Simulation summary

1. spinel CdIn$_{2}$Se$_{4}$: r2SCAN+rVV10 mass density 5.92 g/cm³, cohesive energy E$_{c}$ 3.20 eV per atom [expt.: CdIn2Se4 (tetragonal pseudocubic, P-42m): density = 5.54 g/cm³]
2. Fe$_{3}$Ge$_{2}$O$_{8}$ (No. 58): r2SCAN+U bulk modulus K 87 GPa
3. PdGeSe (No. 29): r2SCAN+rVV10 net magnetic moment μ 0.00 μ_B/atom
4. AgRh$_{2}$Ir$_{3}$Sb$_{4}$Te$_{2}$Se$_{6}$ (No. 147): r2SCAN+rVV10 bulk modulus K 122 GPa
5. LiSiB$_{6}$ (No. 64): DFT-HSE06 calculated bandgap energy 2.35 eV
6. Cs$_{2}$TlPbF$_{6}$ (No. 225): r2SCAN+rVV10 intraband plasma frequency for a-axis polarisation 2.23 eV, plasma frequency along the b axis 2.23 eV, ω$_{p}$,c 2.23 eV, largest principal plasma frequency 2.23 eV
7. Pt2SeS (P42/mcm): r2SCAN+rVV10 mass density 10.47 g/cm³, cohesive energy E$_{c}$ 4.92 eV per atom
8. cubic NiP2 (Pa-3), (100) surface, no spin: DFT-r2SCAN work function Φ 4.97 eV
9. MgGaAlO$_{4}$ (110) surface (No. 91): DFT-r2SCAN surface energy σ 1.32 J/m2
10. Zr$_{6}$ON$_{2}$ (111) surface (No. 58): DFT-r2SCAN surface energy σ 2.01 J/m2
11. (BF$_{3}$)(SOF$_{2}$)(CF$_{4}$)$_{2}$ (011) surface (No. 1): r2SCAN+D4 surface energy σ 0.06 J/m2
12. Y$_{2}$Si$_{7}$O$_{2}$ (No. 166), temperature: 300: DFT-HSE06 phonon thermal conductivity in the direction of highest conductivity at room temperature from HSE06 Boltzmann transport calculations 23.85 W/(m K), isotopically pure mean κ$_{L}$ at room temperature (HSE06, BTE) 18.68 W/(m K), relative contribution of four-phonon processes to the scattering of heat-carrying modes at room temperature, from the Boltzmann transport equation with HSE06 4.8 %, Λ at κ$_{cum}$/κ$_{L}$ = 0.5 (HSE06 phonon BTE, 300 K) 39.3 nm, κ$_{lat}$ (a axis, 300 K, HSE06 BTE) 23.85 W/(m K), lattice contribution to the thermal conductivity along b at room temperature (Boltzmann transport, HSE06 hybrid functional) 23.85 W/(m K)